orthorhombic ordered CoGe0.5Si0.5 [Pmn21], fixed Pt2GeSi cell; PBEsol; density of states within about 0.2 eV of the Fermi energy 0.875 states/eV per atom
FeB-type HfSi, -2% uniaxial strain parallel to [100]; LDA; density of states within about 0.2 eV of the Fermi energy 0.231 states/eV per atom
tetragonal LaAuAl3 [I4mm]; PBEsol; density of states within about 0.2 eV of the Fermi energy 0.264 states/eV per atom
tetragonal W2CoCu [P4/mmm]; PBE; density of states within about 0.2 eV of the Fermi energy 0.864 states/eV per atom; average v_F 3.619 10⁵ m/s